formula & space group & system & functional & mass that the first step gives off as O2 [%] \\
\hline
LiSr2NiO4 & I4/mmm & - & r²SCAN+U & 2.6 \\
RbRa₃Co₄O₁₂ & Pmm2, #25 & - & r²SCAN+U & 1.3 \\
K₅TlO₄ & Pmmn, #59 & - & DFT-r2SCAN & 3.4 \\
BiB5O9 & P1 & - & DFT-r2SCAN & 5.9 \\
Cs₃MnO₄ & I-42m, #121 & - & a search for the first decomposition (r²SCAN+U), in part estimated by learned potentials & 3.1 \\
Cu₂(PO₄)Cl & P2₁/c, #14 & - & DFT-r2SCAN & 2.5 \\
Na₂LiBiO₄ & P2/c, #13 & - & DFT-r2SCAN & 2.0 \\
BaSr₃Fe₄O₁₁ & Cmmm, #65 & - & r²SCAN+U & 1.9 \\
Cs₂Na₃TlO₄ & Ibam, #72 & - & DFT-r2SCAN & 2.7 \\
pyrite-type rhodium(IV) oxide & - & - & DFT-r2SCAN & 5.9 \\
Li2NiAlO4 & P2/m & - & r²SCAN+U & 4.9 \\
Sr2HfZrO6 & C2/m & - & DFT-r2SCAN & 7.9 \\
SrEuZr₂O₆ & Cmmm, #65 & - & DFT-r2SCAN & 5.1 \\
TlBa₂SbO₆ & C2/m, #12 & - & DFT-r2SCAN & 2.3 \\
Na₃MnO₄ & Pmn2₁, #31 & - & r²SCAN+U & 4.3 \\
K₃CoO₄ & I-42m, #121 & - & r²SCAN+U & 3.3 \\
TlRa₂PaO₆ & P6₃mc, #186 & - & DFT-r2SCAN & 0.8 \\
ordered Rb₀.₅Na₀.₅O & P6₃/mmc, #194 & - & DFT-r2SCAN & 5.7 \\
lithium nickel dioxide & C2/m, #12 & species: O2, start: crystal & DFT-r2SCAN & 4.1 \\
TlBa2O3F & P4/nmm & - & DFT-r2SCAN & 2.9 \\
LiLa₂NiO₅ & Ima2, #46 & - & DFT-r2SCAN & 1.7 \\
BaYCu₂O₅ & P4/mmm, #123 & - & DFT-r2SCAN & 1.7 \\
Rb₃CrO₄ & P2₁, #4 & - & r²SCAN+U & 2.7 \\
Ra3FeO5 & I4/mcm & - & DFT-r2SCAN & 1.0 \\